Calculated properties

- ordered Zr0.25Ti0.75O2 (C222, No. 21), strained +3.6% in shear between [100] and [010]: PBE shortest Zr nearest-neighbour distance 2.060 Å, longest Zr bond length in the first coordination shell 2.127 Å
- ZrGeSi2O8 (C2, No. 5): PBEsol shortest Zr nearest-neighbour distance 1.940 Å, longest Zr bond length in the first coordination shell 1.942 Å
- ZrTa4C5 (C2/m, No. 12): PBE shortest Zr nearest-neighbour distance 2.299 Å, longest Zr bond length in the first coordination shell 2.307 Å